First-principles data

Mn2GeBr6 (C2/m), point defect Cu_Mn, site fraction 1/8
functional: r²SCAN+rVV10
net spin moment of the cell: 36 μB
largest spin moment on one atom: 4.605 μB

Na2CdGeO4(100) (I-4), 7.7 Å thick film
functional: hybrid DFT (HSE06)
remark: doubtful: it includes the strain energy of another functional's geometry
surface energy: 0.97 J/m2

Sc5CN4(110) (I4/m), 10.1 Å thick film
functional: MVS
work function: 3.69 eV

CoPt2Ni(11-20) (R-3m), 12.0 Å thick film
functional: hybrid DFT (HSE06)
remark: doubtful: it includes the strain energy of another functional's geometry
surface energy: 2.00 J/m2

MgHf5Ir6 (C2/m), point defect Pt_Ir (next to 6 Hf, 4 Ir and 2 Mg), site fraction 1/12
functional: r²SCAN+rVV10
substitution energy: 0.05 eV

TiAu4 (C2/m), point defect Sn_Au, site fraction 1/24
functional: PET-MAD-S 1.6 (machine-learned potential)
substitution energy: 0.85 eV

ScTiCo4Ga6 (Amm2)
functional: WC
volume: 14.1 Å³/atom

TaRhCu2Ni2 (Imm2)
functional: DFT (r2SCAN)
density of states within about 0.4 eV of the Fermi level: 0.697 states/eV per atom
shear modulus (Hill average): 105.2 GPa
Young's modulus (Hill average): 274.6 GPa
energy of mixing from TaRhNi4 and TaRhCu4 in the F-43m structure: 13.59 meV/atom
Poisson's ratio (Hill average): 0.306
longitudinal speed of sound in a polycrystal: 5.608 km/s

Sr3IrN3 (P63/m), point defect O_N, site fraction 1/12
functional: DFT (PBEsol)
density of states within about 0.4 eV of the Fermi level: 0.578 states/eV per atom

CaY2O2(100) (I4/mmm), 5.8 Å thick film
functional: DFT (r2SCAN)
remark: doubtful
density of states within about 0.2 eV of the Fermi level: 0.483 states/eV per atom

LiLa2FeO6 (R-3), point defect Si_Fe, site fraction 1/4
functional: DFT (PBEsol)
remark: not the ground state
net spin moment of the cell: 10 μB
largest spin moment on one atom: 2.213 μB

InAlCl6 (C2)
functional: rVV10
hole mass (harmonic mean over directions): 2.071 m_e
shear modulus (Hill average): 9.96 GPa
Young's modulus (Hill average): 25.63 GPa
Poisson's ratio (Hill average): 0.287

SrPd4Si4(101) (I4/m), 8.0 Å thick film
functional: hybrid DFT (HSE06)
work function: 4.48 eV

ordered In0.6Al0.4P (Cm), neutral point defect Al_In (site 2 of 3), pure-element reservoirs, 30-atom supercell
functional: DFT (LDA)
remark: doubtful: it includes the strain energy of another functional's geometry
formation energy: -0.63 eV

ScPdIn2(110) (C2/m), 6.7 Å thick film
functional: hybrid DFT (HSE06)
remark: doubtful
density of states within about 0.2 eV of the Fermi level: 0.662 states/eV per atom

chalcopyrite-type zinc tin antimonide, point defect Ag_Sn, site fraction 1/8
functional: DFT (r2SCAN)
substitution energy: 1.38 eV

CuMnNiGeO6 (R3)
functional: PET-OMat-S (machine-learned potential)
remark: not the ground state
elastic constant C11: 279.3 GPa
elastic constant C12: 162.6 GPa
elastic constant C13: 106.5 GPa
elastic constant C33: 248.8 GPa
elastic constant C44: 9.83 GPa
highest zone-centre vibration of the computed cell: 609.0 cm⁻¹

Ba2UNiO6 (Fm-3m)
functional: PET-OMat-S (machine-learned potential)
volume: 15.0 Å³/atom

Ba2SeH2 (P-3m1)
functional: DFT (LDA)
mean electron effective mass: 0.61 m_e

Sr3Rh2Cu (R-3c), neutral point defect Cu_i, 24-atom supercell
functional: GAM
density of states within about 0.4 eV of the Fermi level: 0.654 states/eV per atom

Si5CGe4 (I-4), neutral Si-on-Ge antisite, 40-atom cell
functional: hybrid DFT (HSE06)
calculated widest gap near the Fermi level: 1.138 eV
calculated gap between filled and empty levels: 1.138 eV

TaVFe4 (F-43m)
functional: optB88-vdW
remark: doubtful
density of states within about 0.4 eV of the Fermi level: 1.421 states/eV per atom
spin polarisation near the Fermi level: -4.10 %
largest spin moment on one atom: 0.879 μB

LaAuInGa2 (Imm2), (100) surface, 6.5 Å film
functional: N12
density of states within about 0.2 eV of the Fermi level: 0.662 states/eV per atom

ordered Cd0.375Zn0.625S0.5Te0.5 (P3m1), point defect Bi_Te (site 4 of 4), site fraction 1/12
functional: DFT (r2SCAN)
lattice constant a: 4.158 Å
lattice constant c: 27.98 Å
mean distance from the doped site to its 4 nearest neighbours: 2.749 Å
change in volume per atom: 0.024 %